Simulation summary

Task: estimate the r2SCAN meta-GGA result for SnO$_{2}$:Se (P42/mnm, 4.17% of the Sn sublattice, [Se] = 1.1×10²¹ cm⁻³) (neutral dopants arranged periodically, fixed undoped r2SCAN cell, without spin-orbit interaction) (remark: not checked against measurements).
Answer: band velocity relative to the undoped band's (corrected for the array's band folding, conduction band, at the level that one electron per dopant would reach) 0.91, spectral weight kept by the unfolded band (conduction band, at the level that one electron per dopant would reach) 86 %, share of the band on Se (conduction band, at the level that one electron per dopant would reach) 2.5 % and share of the band on the replaced atom before doping (conduction band, at the level that one electron per dopant would reach) 2.2 %

Q: What does LAK on r2SCAN geometries give for InAlP2 (P-4m2) with Te on 3.12% of the P sites (6.8×10²⁰ cm⁻³) (ordered alloy, periodic array of neutral dopants, at the undoped r2SCAN lattice, no spin-orbit coupling) (remark: not checked against measurements)?
A: The band velocity relative to the undoped band's (corrected for the array's band folding, at the Fermi surface) is 1, the spectral weight kept by the unfolded band (at the Fermi surface) is 91 %, the share of the band on Te (at the Fermi surface) is 2.4 % and the share of the band on the replaced atom before doping (at the Fermi surface) is 1.2 %.

Q: What does LAK on r2SCAN geometries give for the F-43m CdTe host with copper incorporated at 6.25% of the cadmium lattice positions (9.0×10²⁰ cm⁻³) (non-SOC calculation, ordered array of charge-neutral dopants, undoped r2SCAN+rVV10 cell parameters) (remark: not checked against measurements; the mass is rough, as the band is strongly mixed)?
A: The band velocity relative to the undoped band's (corrected for the array's band folding, at the Fermi surface) is 0.94.

Task: estimate the r2SCAN meta-GGA result for the P-4m2 phase of InAlP$_{2}$ with magnesium substituted for 3.12% of its indium atoms (3.4×10²⁰ dopants per cm³) (chemically ordered alloy, periodic neutral impurities, r2SCAN lattice of the undoped host, spin-orbit coupling neglected) (remark: not checked against measurements).
Answer: band velocity relative to the undoped band's (corrected for the array's band folding, at the Fermi surface) 0.96, spectral weight kept by the unfolded band (at the Fermi surface) 91 %, share of the band on Mg (at the Fermi surface) 0.5 % and share of the band on the replaced atom before doping (at the Fermi surface) 0.5 %